[DFT-HSE06] ScRh3Al [C2/m, #12]: calculated VBM–CBM gap = 0.00 eV
[DFT-HSE06] Y2ScZrO5N [P1, #1]: calculated VBM–CBM gap = 4.71 eV
[DFT-r2SCAN] PmUSn3 [P4/mmm, #123] (remark: 4f levels left out): calculated VBM–CBM gap = 0.00 eV
[DFT-HSE06] FeSc3O6 [Ia-3, #206]: calculated VBM–CBM gap = 3.84 eV
[DFT-HSE06] KNiC13NF4 [P1]: calculated VBM–CBM gap = 0.29 eV
[vdW-DF3-opt2] RhSbSe3 [Pnma]: calculated VBM–CBM gap = 0.35 eV
[r2SCAN+rVV10] Pd5Te4 [P2_1, #4]: calculated VBM–CBM gap = 0.00 eV
[G0W0 with spin-orbit coupling] monoclinic InSe [C2/m]: calculated VBM–CBM gap = 1.71 eV [experimental value: InSe (γ, R3m): band gap 1.25 eV (single crystal, 298 K, PL peak energy, exfoliated multilayer flake about 20 nm thick, photoluminescence)]
[DFT-HSE06] cubic ZrO2 [Fm-3m]: calculated VBM–CBM gap = 4.98 eV [experimental value: band gap 5.8 eV (cubic fluorite, indirect)]
[DFT-r2SCAN] Zn3BN3 [P213]: calculated VBM–CBM gap = 1.70 eV
[DFT-HSE06] hafnium oxide (HfO2) [P4_2/nmc, #137]: calculated VBM–CBM gap = 6.37 eV [experimental value: HfO2 (phase not stated): band gap 5.8 eV (approximate)]
[r2SCAN+rVV10] GaSb3O6 [P-1]: calculated VBM–CBM gap = 2.64 eV
[r2SCAN+rVV10] CoGaSb2 [Cmce, #64]: calculated VBM–CBM gap = 0.00 eV
[GW (G0W0@HSE06)] boron sulfide (B2S3) [C2, #5], start: HSE06: calculated VBM–CBM gap = 4.81 eV [experimental value: B2S3 (phase not stated): band gap 3.7 eV]
[B3LYP] TaNSe [Pmmn]: calculated VBM–CBM gap = 1.18 eV
[DFT-r2SCAN] AlMo4N5 [I-4, #82]: calculated VBM–CBM gap = 0.35 eV
[DFT-r2SCAN] Ta2MoN5 [Pnma]: calculated VBM–CBM gap = 0.00 eV
[DFT-r2SCAN] Ag2Zn3O4 [Pmmm, #47]: calculated VBM–CBM gap = 0.00 eV
[DFT-r2SCAN] cristobalite-type boron arsenate: calculated VBM–CBM gap = 5.52 eV
[r2SCAN+U] Cr4BO8 [Pnma, #62]: calculated VBM–CBM gap = 0.00 eV
[DFT-r2SCAN] Ba2Mn2Cu5Ge2As2 [I4/mmm, #139]: calculated VBM–CBM gap = 0.00 eV
[DFT-HSE06] NbOF [P-1]: calculated VBM–CBM gap = 0.62 eV
[r2SCAN+rVV10] gallium(III) sulfide (Ga2S3) [Cmc2_1, #36]: calculated VBM–CBM gap = 2.73 eV [experimental value: Ga2S3 (Cc): band gap 3.2 eV]
[DFT-HSE06] HfTi2O5 [P21/c]: calculated VBM–CBM gap = 1.27 eV
[DFT-HSE06] Mg2AsN3 [Cmc2_1, #36]: calculated VBM–CBM gap = 4.10 eV
[DFT-HSE06] MgB2C2 [Pbcn]: calculated VBM–CBM gap = 1.71 eV
[DFT-HSE06] LaCuRe2O6 [R32, #155]: calculated VBM–CBM gap = 2.45 eV
[DFT-HSE06] Cs2TlInS4 [I-4, #82]: calculated VBM–CBM gap = 2.29 eV
[DFT-r2SCAN] MoBC [P6_3mc, #186]: calculated VBM–CBM gap = 0.00 eV
[r2SCAN+rVV10] Cr3TeSe2 [Cmcm, #63]: calculated VBM–CBM gap = 0.00 eV
[DFT-HSE06] Sr2Tc3O8 [Cmmm]: calculated VBM–CBM gap = 2.04 eV
[GW (G0W0@r2SCAN)] silver antimony sulfide (AgSbS2) [R-3m, #166]: calculated VBM–CBM gap = 0.47 eV [experimental value: AgSbS2 (phase not stated): band gap 1.73 eV]